Computed values

F-terminated monoclinic HfO₂(001) (7.6 bridging F/nm²), C atom (in C4F5; bonded to 2 C and F) of reacted hexafluorobutadiene (split into C4F5 (on Hf and O) and F (on Hf)), θ = 0.95 nm⁻²
functional: HSE06 ΔSCF on r²SCAN+rVV10 geometries
remark: not checked against measurements; one of several forms of this termination; the surface is metastable, as it has a lower form; other products may be lower
shift in C 1s binding energy relative to the C with 2 C and F neighbours in gaseous C₄F₆: -0.82 eV

hydroxylated monoclinic ZrO₂ (001) facet with 7.5 μ-OH groups per nm², C atom (in C9H17N2Zr; bonded to 3 H and N; C-N 1.47 Å; one of 2 alike) of the adsorbed product of the step O-H* + ZrCp(NMe2)3 → O-Zr(C5H5)(NMe2)2* + HNMe2, θ = 0.93 nm⁻²
functional: PBEsol ΔSCF on r²SCAN+rVV10 geometries
remark: not checked against measurements; the product may have lower forms
ΔBE(C 1s) relative to C bound to 3 H and N in CpZr(NMe2)3 vapor: -0.46 eV

clean Rh(111), C atom (in C2H6N; bonded to 3 H and N; one of 2 alike) of the adsorbed product of the step SiMe3(NMe2) → SiMe3* + NMe2*, θ = 1.01 nm⁻²
functional: RPBE ΔSCF on r²SCAN+rVV10 geometries
remark: not checked against measurements; the product may have lower forms
core-level C 1s binding-energy shift (relative to C bonded to 3 H and N in gaseous SiMe3(NMe2), after adding the adsorbate-free surface's work function): -1.09 eV

hydroxylated α-cristobalite SiO₂(101) (single silanols, 4.9 OH/nm²), C atom (in C6H18ClSb2Si2; bonded to 3 H and Si; one of 6 alike) of the adsorbed product of the step O-SbCl2* + Sb(SiMe3)3 → O-SbCl(Sb(SiMe3)2)* + SiMe3Cl (earlier: SbCl3 binds at O-H and loses Cl as HCl), θ = 0.61 nm⁻²
functional: r²SCAN ΔSCF on r²SCAN+rVV10 geometries
remark: not checked against measurements; the product may have lower forms; less sure, as electrons probably drifted into a level that the hole pulls down
core-level C 1s binding-energy shift (relative to C bonded to 3 H and Si in gaseous Sb(SiMe3)3): 0.00 eV
final-state (screening) part of the C 1s shift (relative to C bonded to 3 H and Si in gaseous Sb(SiMe3)3): -0.51 eV

hydroxylated α-Al₂O₃(0001) surface with 15.3 bridging OH groups per nm², C atom (in a molecule with no bond to the surface; bonded to 2 H, C and Si) of intact adsorbed (3-aminopropyl)triethoxysilane, θ = 0.73 nm⁻²
functional: r²SCAN ΔSCF on r²SCAN+rVV10 geometries
remark: not checked against measurements
core-level C 1s binding-energy shift (relative to C bonded to 2 H, C and Si in gaseous APTES): -0.47 eV
initial-state part of the C 1s shift (relative to C bonded to 2 H, C and Si in gaseous APTES): 0.30 eV
final-state (screening) part of the C 1s shift (relative to C bonded to 2 H, C and Si in gaseous APTES): -0.77 eV

clean Mo(110), C atom (bonded to H and 2 C, and to 3 Mo of the surface; one of 2 alike) of intact adsorbed Mo(C6H6)2, θ = 0.89 nm⁻²
functional: RPBE ΔSCF on r²SCAN+rVV10 geometries
remark: not checked against measurements; partly dissociated, with a bond stretched by over 18%
core-level C 1s binding-energy shift (relative to C bonded to H, 2 C and Mo in gaseous Mo(C6H6)2, after adding the adsorbate-free surface's work function): -0.97 eV

GaAs(110) (clean surface), C atom (bonded to 3 H and Al; C-Al 1.95 Å) of intact adsorbed AlMe2Cl, θ = 0.74 nm⁻²
functional: r²SCAN ΔSCF on r²SCAN+rVV10 geometries
remark: not checked against measurements
C 1s XPS chemical shift vs. gas-phase Al(CH3)2Cl (its C bonded to 3 H and Al): -1.71 eV
initial-state term of the C 1s core-level shift versus C with 3 H and Al neighbours in AlMe2Cl vapour: -0.26 eV
final-state part of the C 1s binding-energy shift vs. C bonded to 3 H and Al in gas-phase AlMe2Cl: -1.45 eV

(2×2) phase of fcc-site O on Ir(111) at 1/4 ML coverage, C atom (bonded to 3 H and C; one of 3 alike) of intact adsorbed dicobalt hexacarbonyl tert-butylacetylene, θ = 0.98 nm⁻²
functional: RPBE ΔSCF on r²SCAN+rVV10 geometries
remark: not checked against measurements; at best metastable, as a reacted form is lower
core-level C 1s binding-energy shift (relative to C bonded to 3 H and C in gaseous CCTBA, after adding the adsorbate-free surface's work function): -1.16 eV

bare W(110), C atom (bonded to H and 2 C, and to 2 W of the surface; C-C 1.46 to 1.47 Å, C-surface W 2.43 to 2.45 Å; one of 2 alike) of intact adsorbed PhSH, coverage 0.88 per nm²
functional: r²SCAN ΔSCF on r²SCAN+rVV10 geometries
remark: not checked against measurements; at best metastable, as a reacted form is lower
core-level C 1s binding-energy shift (relative to C bonded to H and 2 C in gaseous PhSH, which has several such atoms, after adding the adsorbate-free surface's work function): -0.63 eV
initial-state part of the C 1s shift (relative to C bonded to H and 2 C in gaseous PhSH, which has several such atoms, after adding the adsorbate-free surface's work function): 2.17 eV
final-state (screening) part of the C 1s shift (relative to C bonded to H and 2 C in gaseous PhSH, which has several such atoms, after adding the adsorbate-free surface's work function): -2.80 eV

4H-SiC, silicon antisite on the carbon site next to substitutional chlorine on the carbon site, 4H polytype, charge +1, on the C site with 4 Si at 1.88 to 1.90 Å and the C site with 4 Si at 1.89 Å, atom: C with 4 Si at 1.82 to 1.91 Å, 3.1 Å from the defect
functional: HSE06 ΔSCF on r²SCAN geometries
remark: such values missed their lab check
C 1s core-level shift relative to the same site in the perfect crystal: 0.77 eV
C 1s core-level binding energy shift relative to the average over C sites in the perfect crystal: 0.74 eV

hydroxylated w-ZnO(101̄0), 3.0 OH_t + 3.0 OH_b + 3.0 H₂O per nm², C atom (in C3H9Si; bonded to 3 H and Si; one of 3 alike) of reacted SiMe3Cl (split into C3H10OSi (with OH from the slab, with no bond to the surface) and Cl (on Zn)), θ = 0.75 nm⁻²
functional: HSE06 ΔSCF on r²SCAN+rVV10 geometries
remark: not checked against measurements; other products may be lower
shift of the carbon 1s binding energy from that of carbon bonded to 3 H and one Si in trimethylsilyl chloride vapour: -1.21 eV

(111) face of TiN with NH filling all positions of the missing next nitrogen layer, C atom (in C8H24N4Ta; bonded to 3 H and N; one of 8 alike) of the adsorbed product of the step N-H* + Ta(NMe2)5 → N-Ta(NMe2)4* + HNMe2, θ = 1.08 nm⁻²
functional: RPBE ΔSCF on r²SCAN+rVV10 geometries
remark: not checked against measurements; an idealized termination; the product may have lower forms; the hole is probably overscreened in this small cell
C 1s binding energy plus the adsorbate-free surface's work function, minus the 1s binding energy of C bonded to 3 H and N in gas-phase Ta(NMe2)5: -2.04 eV

hydrogen-passivated Si(100)-2×1 surface with a single H on every dimer atom, C atom (in C5H5; bonded to H and 2 C, and to Si of the surface) of the adsorbed product of the step Si-H* + CoCp2 → Si-C5H5* + CoH(C5H5), θ = 0.85 nm⁻²
functional: HSE06 ΔSCF on r²SCAN+rVV10 geometries
remark: not checked against measurements; the product may have lower forms
C 1s XPS peak shift in binding energy, referenced to C with 4 bonded H neighbours in CH₄ vapour: -1.76 eV

clean β-Si₃N₄(0001) surface, C atom (bonded to 2 H, N and C; C-N 1.49 Å, C-C 1.52 Å) of intact adsorbed SiH2(NEt2)2, θ = 0.67 nm⁻²
functional: r²SCAN ΔSCF on r²SCAN+rVV10 geometries
remark: not checked against measurements; the surface is metastable, as it has a lower form; partly dissociated, with a bond stretched by over 18%; at best metastable, as a reacted form is lower
C 1s binding energy shift relative to the C bonded to 2 H, N and C in SiH2(NEt2)2 vapor: -0.37 eV
initial-state part of the C 1s shift (relative to C bonded to 2 H, N and C in gaseous SiH2(NEt2)2): 0.80 eV
final-state (screening) part of the C 1s shift (relative to C bonded to 2 H, N and C in gaseous SiH2(NEt2)2): -1.17 eV

pristine C54 TiSi₂(001), C atom (bonded to 3 F, and to Si of the surface) of intact adsorbed CF3, θ = 0.64 nm⁻²
functional: RPBE ΔSCF on r²SCAN+rVV10 geometries
remark: not checked against measurements; the thin slab distorts; the surface is metastable, as it has a lower form
work-function-corrected C 1s binding energy shift vs. C with 4 bonded H neighbours in CH₄ vapour (Φ of the adsorbate-free surface added): 3.24 eV

4H-SiC(112̄0) surface covered with nitrided SiO₂, added C atom (bonded to 4 C at 1.65 to 1.71 Å; 3.7 Å into the 4H-SiC from the interface) at C on Si's site (charge 0; 3.7 Å into the 4H-SiC from the interface) in a stack
functional: r²SCAN ΔSCF on HSE06 geometries
remark: atoms' shifts narrowly missed their lab check; one small model of the interface
C 1s XPS chemical shift from the mean binding energy in the defect-free 4H-SiC interior: 3.52 eV

bare β-Ga2O3(010), C atom (bonded to O and Mo; one of 5 alike) of intact adsorbed Mo(CO)6, coverage 0.73 per nm²
functional: PBEsol ΔSCF on r²SCAN+rVV10 geometries
remark: not checked against measurements; the surface is metastable, as it has a lower form; less sure, as electrons probably drifted into a level that the hole pulls down
core-electron binding-energy shift of C 1s relative to C bonded to O and Mo in molybdenum hexacarbonyl vapour: -0.10 eV

(111) facet of In₂O₃ in the bixbyite structure, hydroxylated to 3.4 bridging OH per nm², C atom (in C4H10Ga; bonded to 2 H, C and Ga; C-C 1.53 Å, C-Ga 1.98 Å) of the adsorbed product of the step O-H* + GaEt3 → O-GaEt2* + C2H6, θ = 0.56 nm⁻²
functional: PBEsol ΔSCF on r²SCAN+rVV10 geometries
remark: not checked against measurements; the product may have lower forms
C 1s core-level shift vs. C bonded to 2 H, C and Ga in gas-phase GaEt3: -1.23 eV

bare NiSi(010), in the setting Pnma, whose b is the shortest axis, C atom (bonded to 3 H and N; one of 3 alike) of intact adsorbed NMe3, coverage 0.89 per nm²
functional: PBEsol ΔSCF on r²SCAN+rVV10 geometries
remark: not checked against measurements; the thin slab distorts; the surface is metastable, as it has a lower form
core-level C 1s binding-energy shift (relative to C bonded to 3 H and N in gaseous NMe3, after adding the adsorbate-free surface's work function): -0.36 eV

Ru(0001) with one hcp-bound O atom per four top-layer Ru atoms (2×2 periodicity), C atom (in C8H20N2Si; bonded to 3 C and N; C-C 1.52 to 1.53 Å, C-N 1.52 Å) of reacted SiH2(NHtBu)2 (split into C8H20N2Si (on O and Ru) and 2 × H (on Ru)), θ = 0.57 nm⁻²
functional: RPBE ΔSCF on r²SCAN+rVV10 geometries
remark: not checked against measurements; other products may be lower
core-level C 1s binding-energy shift (relative to C bonded to N and 3 C in gaseous SiH2(NHtBu)2, after adding the adsorbate-free surface's work function): -0.39 eV